Computed values

Within r2SCAN, K2Pd3S4 (space group Fddd) is found to have a highest polar longitudinal optical phonon frequency of 315 cm⁻¹. Within r2SCAN, Bi2MgPdO6 (space group P21/c) is found to have a highest polar longitudinal optical phonon frequency of 619 cm⁻¹. Within r²SCAN and r²SCAN+rVV10, Na(H3PO4)(HSO4) (space group P21) is found to have a highest polar longitudinal optical phonon frequency of 3177 cm⁻¹. Within r²SCAN and r²SCAN+rVV10, AsF$_3$O (space group P1) is found to have a highest polar longitudinal optical phonon frequency of 942 cm⁻¹. scheelite-type GdO$_4$V was studied in r²SCAN and HSE06, where its highest polar longitudinal optical phonon frequency equals 928 cm⁻¹. Within r²SCAN and r²SCAN+rVV10, CdHg$_2$MgS$_4$ (space group I-42m) is found to have a highest polar longitudinal optical phonon frequency of 365 cm⁻¹. Within r2SCAN, SrNiC2 (space group Amm2) is found to have a highest polar longitudinal optical phonon frequency of 1519 cm⁻¹. Within r2SCAN, Ca$_8$N$_4$S (space group F-43m) is found to have a highest polar longitudinal optical phonon frequency of 468 cm⁻¹.